H/Si$_{0.5}$Ge$_{0.5}$(100)-(2×1) at a coverage of one H on each dimer atom, etch step (*Ge)2(*SiH)Ge• + Br2(g) → (*Ge)2(*SiH)GeBr + Br(g) (the dangling bond taking Br from Br2), simulation cell of 1.22 nm² by r2SCAN+rVV10 (remark: this method missed its lab check on barriers; a higher saddle may lie on the way; no saddle was found; one random arrangement of the alloy; semilocal DFT tends to lower or remove radicals' barriers) => forward barrier from the starting geometry of the path 0.00 eV
(101) face of α-cristobalite SiO$_{2}$ carrying 4.9 Si-CH$_{3}$ per nm², etch step (*O)3Si(CH3) + HCl(g) → (*O)2SiCl(CH3) + *OH (HCl breaking the Si-O back bond), simulation cell of 1.63 nm² by HSE06-D3(BJ)//r2SCAN+rVV10 with a ωB97M-V cluster correction (remark: r2SCAN+rVV10 missed its lab check on barriers) => barrier height ΔE‡ above the adsorbed pre-reaction complex 1.63 eV, E(TS) − E(separated reactants) 1.30 eV, reverse activation energy 0.61 eV
silicon (100)-(2×1) with a single bromine on each dimer atom, etch step (*Si)2(*SiBr)SiBr + H(g) → (*Si)(*SiBr)SiHBr + *Si• (H• breaking the Si-Si back bond), surface area of 1.18 nm² per cell by HSE06-D3(BJ)//r2SCAN+rVV10 with a ωB97M-V cluster correction (remark: r2SCAN+rVV10 missed its lab check on barriers; semilocal DFT tends to lower or remove radicals' barriers; the saddle may be that of another motion) => barrier height measured from the adsorbed state 0.08 eV, energy of the transition state relative to the isolated reactants 0.08 eV, reverse activation energy 0.86 eV, overall activation energy, taken as the largest climb from any state to a later one 0.08 eV
hydroxylated α-Al2O3(1-102), with 4.1 terminal OH and 4.1 bridging OH per nm², etch step *Al + *OH + HF(g) + H2O(g) → *Al-F + H2O(g) + H2O(g) (HF turning OH into H2O, with H2O as the proton's relay), 1.22 nm² cell by r2SCAN+rVV10 (remark: not checked against measurements; a higher saddle may lie on the way; the barrier may be largely the molecule's release from another site; the saddle covers only a later part of the step) => barrier height ΔE‡ above the adsorbed pre-reaction complex 0.92 eV, E(TS) − E(separated reactants) -1.92 eV, overall activation energy (maximum energy rise from any state to any later state, desorption included) 3.87 eV
AlN(10-10) surface without adsorbates, reaction In(CH3)3(g) → In(CH3)2* + CH3* (dissociative adsorption; In(CH3)2 goes to the N atom and CH3 to the Al atom) at two top atoms that face each other across a trough (bare Al and bare N), A = 1.23 nm² per surface cell by r2SCAN+rVV10 (remark: this method missed its lab check on barriers; no saddle was found; the barrier from the intact adsorbed state is unknown) => forward barrier from the beginning of the reaction path 0.00 eV
a-Zn$_{2}$SiO$_{4}$, reaction Si-O + H2 → Si-H + H-O of one molecule with one Si-O bond, attack on Si with 4 O ligands, at one bond of length 1.6 Å selected for a low TS, leaving O attached to 1 Si and 1 Zn at 109° relative to the bond by rev-vdW-DF2 on r2SCAN+rVV10 geometries (remark: barely checked against measurements; a learned potential made the glass; probably about 0.2 eV too low, to judge by coupled cluster on molecules; the search is unsure in glasses with a metal; reducing the cations instead may be far more favourable; the highest of 2 saddles; includes the molecule's move from another atom, where it may react more easily; a higher saddle may lie on the way) => reaction barrier measured from the molecule's most stable state beside the bond 0.95 eV
otherwise unpassivated Ge(001)-(2×1), reaction GeCl3* → GeCl2* + Cl* (decomposition of an adsorbed fragment; the group's Cl moves to a surface Ge atom that is two bonds from its site, and its Ge atom bonds to a surface Ge atom that is bonded to its site) at neighbouring atoms of two dimers in one row (Ge-GeCl3 and Ge-Cl), A = 2.56 nm² per surface cell by rev-vdW-DF2//r2SCAN+rVV10 (remark: r2SCAN+rVV10 missed its lab check on barriers; other bonds change too; the forward barrier counts from a state in which a bond has already changed; the surface rearranged as it relaxed) => forward barrier from the beginning of the reaction path 1.16 eV, reverse activation energy 0.13 eV
clean (0001) surface of Co, reaction WF4* → WF3* + F* (further dissociation; following WF6 → WF5* + F* and then WF5* → WF4* + F*; the grafted W is bonded to five Co of the surface), A = 0.84 nm² per surface cell by rev-vdW-DF2//r2SCAN+rVV10 (remark: not checked against measurements; a higher saddle may lie on the way) => E$_{a}$ 1.20 eV, reverse activation energy 0.16 eV
hydroxylated cubic bixbyite In$_{2}$O$_{3}$(111) with 3.4 bridging OH groups per nm², reaction O-InMe2* → O-In(CH2)* + CH4 (hydrogen transfer between ligands; following O-H* + InMe3 → O-InMe2* + CH4; the grafted In is bonded to one O and one OH of the surface), A = 1.78 nm² per surface cell by RPBE//r2SCAN+rVV10 (remark: not checked against measurements; a spin crossing wasn't calculated; charge probably enters the slab's conduction band, so it's sensitive to the k-mesh and method) => forward activation energy, maximum minimum-to-transition-state rise 1.86 eV, activation energy of the reverse reaction starting from an intermediate 0.93 eV
a-TiO$_{2}$, reaction Ti-O + HCl → Ti-Cl + H-O of one molecule with one Ti-O bond, for the bond with the lowest-energy transition state found by r2SCAN on r2SCAN+rVV10 geometries (remark: barely checked against measurements; a learned potential made the glass; probably about 0.2 eV too low, to judge by coupled cluster on molecules; the search is unsure in glasses with a metal; the molecule may have easier ways to react; the attacked bond doesn't fully break) => reaction barrier measured from the molecule's most stable state beside the bond 0.02 eV
GaAs(110) surface without adsorbates, reaction Ga(C2H5)3(g) → Ga(C2H5)2* + C2H5* (dissociative adsorption; Ga(C2H5)2 goes to the As atom and C2H5 to the Ga atom) at two top atoms that face each other across a trough (bare Ga and bare As), A = 1.35 nm² per surface cell by HSE06-D3(BJ)//r2SCAN+rVV10 (remark: r2SCAN+rVV10 missed its lab check on barriers) => ΔE‡ (from the adsorbed state) 0.02 eV, apparent activation energy (TS relative to the separated reactants) -1.50 eV, reverse activation energy 0.20 eV, overall reaction barrier, maximum energy rise from any state to a subsequent state 0.02 eV
bare monoclinic HfO2(-111), reaction Si2H6 → SiH3* + SiH3* (dissociative adsorption), 1.31 nm² cell by HSE06-D3(BJ)//r2SCAN+rVV10 (remark: r2SCAN+rVV10 missed its lab check on barriers; a barrierless path may exist; a higher saddle may lie on the way) => intrinsic activation energy (adsorbed state to transition state) 0.60 eV, ΔE‡ relative to separated reactants -0.67 eV, reverse activation energy 1.02 eV, effective barrier (largest climb from any state to a later one along the reaction path) 0.60 eV
β-Si3N4(0001) with 6.0 NH2 and 6.0 NH per nm², reaction N-H* + Pt(MeCp)Me3 → N-Pt(MeCp)Me2* + CH4 (first ligand exchange), 1.50 nm² cell by r2SCAN+rVV10 (remark: this method missed its lab check on barriers) => intrinsic activation energy (adsorbed state to transition state) 2.06 eV, ΔE‡ relative to separated reactants 1.40 eV, back-reaction barrier from the surface-bound products 1.20 eV, overall activation energy (maximum energy increase from any state to any later state, including desorption) 2.06 eV
GaN(0001) at θ(Cl) = 0.75 ML with respect to top-layer Ga, etch step *GaCl + HF(g) → *GaCl-F + H (on 1 N) (HF splitting its H-F bond), bonded neighbors of one Ga in the initial state: N (1.94 Å), N (1.95 Å), N (1.97 Å), Cl (2.17 Å), lateral cell area 1.05 nm² by RPBE//r2SCAN+rVV10 (remark: not checked against measurements; a barrierless path may exist; a higher saddle may lie on the way; the polar slab has an unscreened field; the saddle covers only a later part of the step) => barrier height measured from the adsorbed state 1.58 eV, energy of the transition state relative to the isolated reactants 1.81 eV, overall activation energy, taken as the largest climb from any state to a later one 1.81 eV
otherwise clean InSb(110), reaction H2(g) + Cl* → H* + HCl(g) (exchange with a surface group; the molecule's H atom bonds to the surface group's Cl atom, and the rest of the molecule stays on the surface) at a surface In atom, a neighbouring Sb bears H, 1.80 nm² cell by r2SCAN+rVV10 (remark: not checked against measurements) => ΔE‡ (from the adsorbed state) 1.01 eV, apparent activation energy (TS relative to the separated reactants) 0.92 eV, reverse barrier height with respect to the products in their adsorbed state 0.11 eV, overall activation energy, largest rise from any state to a later one, with desorption included 1.40 eV
a-SrTiO$_{3}$, reaction Ti-O + H2 → Ti-H + H-O of one molecule with one Ti-O bond, at one 1.84 Å bond picked for a low product, with the attacked Ti bonded to 5 O, and the leaving O to 1 Ti and 4 Sr at angles of 89°, 95°, 105° and 159° to the bond by rev-vdW-DF2 on r2SCAN+rVV10 geometries (remark: barely checked against measurements; a learned potential made the glass; other bonds change too; probably about 0.2 eV too low, to judge by coupled cluster on molecules; the search is unsure in glasses with a metal; reducing the cations instead may be far more favourable; includes the molecule's move from another atom, where it may react more easily; the attacked bond doesn't fully break) => reaction barrier measured from the molecule's most stable state beside the bond 0.92 eV
hydroxylated cubic bixbyite Y$_{2}$O$_{3}$(111) with 3.1 bridging OH groups per nm², reaction O-Y(C5H5)2* + H2O → O-Y(C5H5)(OH)* + CpH (co-reactant's ligand exchange; following O-H* + YCp3 → O-Y(C5H5)2* + CpH; the grafted Y is bonded to one O and one OH of the surface), A = 1.94 nm² per surface cell by ωB97M-V//r2SCAN+rVV10 (remark: r2SCAN+rVV10 missed its lab check on barriers; the barrier may be largely the molecule's release from another site) => ΔE‡ (from the adsorbed state) 1.37 eV, apparent activation energy (TS relative to the separated reactants) 0.32 eV, reverse barrier height with respect to the products in their adsorbed state 0.68 eV, overall activation energy, largest rise from any state to a later one, with desorption included 1.37 eV
diamond(100)-(2×1):F, one F per dimer carbon atom, etch step (*C)2(*CF)CF + HF(g) → (*C)(*CF)CF2 + *CH (HF breaking the C-C back bond), simulation cell of 1.01 nm² by HSE06-D3(BJ)//r2SCAN+rVV10 with a ωB97M-V cluster correction (remark: r2SCAN+rVV10 missed its lab check on barriers) => barrier height ΔE‡ above the adsorbed pre-reaction complex 7.44 eV, E(TS) − E(separated reactants) 7.38 eV, reverse activation energy 2.47 eV, effective barrier (largest energy rise from an earlier to a later state along the pathway) 7.44 eV
surface-fluorinated monoclinic ZrO$_{2}$(-111) (F coverage: 18.0 atoms/nm²), ligand transfer F* + AlCl(CH3)2 → Cl* + AlF(CH3)2, which hands Cl to a top Zr atom (originally bonded to 5 F and 3 O; already with 1 Cl in place of as many F), surface area of 1.33 nm² per cell by rev-vdW-DF2//r2SCAN+rVV10 (remark: r2SCAN+rVV10 missed its lab check on barriers; a lower path may exist; the starting surface has a lower form; the surface is metastable, as it has a lower form) => barrier height measured from the adsorbed state 0.81 eV, energy of the transition state relative to the isolated reactants -0.41 eV, energy barrier of the back reaction from the adsorbed products 0.27 eV
CdF2(111), ligand transfer F* + BCl3 → Cl* + BFCl2, which hands Cl to a top Cd atom (originally bonded to 7 F), 1.50 nm² cell by RPBE//r2SCAN+rVV10 (remark: r2SCAN+rVV10 missed its lab check on barriers; a barrierless path may exist; the saddle may be that of another motion) => barrier height measured from the adsorbed state -0.14 eV, energy of the transition state relative to the isolated reactants -0.20 eV, energy barrier of the back reaction from the adsorbed products 0.58 eV
otherwise clean InP(111)A (2×2), reaction C2H5* → H* + C2H4(g) (β-hydride elimination; the group's β H atom goes to a surface P atom that is bonded to its site) at two bonded surface atoms (In-C2H5 and bare P), A = 1.80 nm² per surface cell by HSE06-D3(BJ)//r2SCAN+rVV10 (remark: not checked against measurements) => E$_{a}$ 1.11 eV, reverse barrier height with respect to the products in their adsorbed state 0.51 eV
alpha-AlF$_{3}$ (01-12), 6-fold coordinated site, ligand transfer F* + BCl3 → Cl* + BFCl2, which hands Cl to a top Al atom (originally bonded to 6 F), surface area of 1.92 nm² per cell by r2SCAN+rVV10 (remark: this method missed its lab check on barriers; a lower path may exist) => barrier height measured from the adsorbed state 0.83 eV, energy of the transition state relative to the isolated reactants -0.25 eV, activation energy of the reverse reaction, measured from an intermediate 0.66 eV
clean (110)-oriented GaP surface, reaction H2S(g) → SH* + H* (dissociative adsorption; SH goes to the Ga atom and H to the P atom) at two bonded surface atoms (bare Ga and bare P), in-plane supercell area of 1.25 nm² by HSE06-D3(BJ)//r2SCAN+rVV10 (remark: r2SCAN+rVV10 missed its lab check on barriers) => intrinsic activation energy (adsorbed state to transition state) 0.94 eV, ΔE‡ relative to separated reactants -0.11 eV, reverse activation energy 1.24 eV
bare amorphous InGaZnO4, reaction Si2Cl6 → SiCl3* + SiCl3* (dissociative adsorption; SiCl3 = trichlorosilyl), 1.16 nm² cell by HSE06-D3(BJ)//r2SCAN+rVV10 (remark: r2SCAN+rVV10 missed its lab check on barriers; a barrierless path may exist; one patch of a glass that a learned potential made) => intrinsic activation energy (adsorbed state to transition state) 0.09 eV, ΔE‡ relative to separated reactants -1.11 eV, reverse activation energy 1.84 eV, effective barrier (largest climb from any state to a later one along the reaction path) 0.09 eV
clean InAs(001)-β2(2×4), reaction Ga(C2H5)3(g) → Ga(C2H5)2* + C2H5* (dissociative adsorption) at the two atoms of one dimer (bare As and bare As), the dimer is a top one, 2.96 nm² cell by RPBE//r2SCAN+rVV10 (remark: r2SCAN+rVV10 missed its lab check on barriers) => ΔE‡ (from the adsorbed state) 1.19 eV, apparent activation energy (TS relative to the separated reactants) 1.53 eV, reverse activation energy 1.77 eV, overall reaction barrier, maximum energy rise from any state to a subsequent state 1.53 eV
β-ZrF$_{4}$(100) carrying one extra ZrF$_{4}$ formula unit, ligand transfer F* + SOCl2 → Cl* + SOFCl, which hands Cl to the added Zr atom (originally bonded to 6 F), surface area of 1.54 nm² per cell by rev-vdW-DF2//r2SCAN+rVV10 (remark: r2SCAN+rVV10 missed its lab check on barriers; a higher saddle may lie on the way; the barrier may be largely the molecule's release from another site) => barrier height measured from the adsorbed state 1.05 eV, energy of the transition state relative to the isolated reactants 0.36 eV, energy barrier of the back reaction from the adsorbed products 0.34 eV, overall energy barrier, desorption included (largest energy rise from any state to any later state) 1.05 eV
bare In0.5Ga0.5As(110), etch step *GaCl + HCl(g) → *GaCl-Cl + H (on 1 As), where Cl is shared with In (HCl splitting its H-Cl bond; once the site has reacted with 1 HCl), 1.46 nm² cell by r2SCAN+rVV10 (remark: not checked against measurements; a barrierless path may exist; the alloy is an ordered stand-in; the molecule first splits at other atoms) => E$_{a}$ from an intermediate 0.52 eV, E(TS) − E(separated reactants) -0.41 eV, reverse activation barrier measured from an intermediate state 0.45 eV
hydroxylated rutile SnO$_{2}$(110) with 4.7 terminal OH and 4.7 bridging OH per nm², reaction O-H* + O-ZnEt* → (O)2Zn* + C2H6 (later ligand exchange; following O-H* + ZnEt2 → O-ZnEt* + C2H6; the grafted Zn is bonded to one O and one OH of the surface), A = 1.29 nm² per surface cell by HSE06-D3(BJ)//r2SCAN+rVV10 (remark: r2SCAN+rVV10 missed its lab check on barriers; sensitive to the slab's thickness) => E$_{a}$ 0.83 eV, reverse barrier height with respect to the products in their adsorbed state 0.77 eV
otherwise H-passivated Ge(001)-2×1 surface, reaction H* + Br* → HBr(g) (recombinative desorption) at neighbouring atoms of two dimers in one row (Ge-H and Sn-Br), A = 2.56 nm² per surface cell by HSE06-D3(BJ)//r2SCAN+rVV10 with a ωB97M-V cluster correction (remark: r2SCAN+rVV10 missed its lab check on barriers; no saddle was found) => E$_{a}$ 2.47 eV, overall activation energy, largest rise from any state to a later one, with desorption included 2.47 eV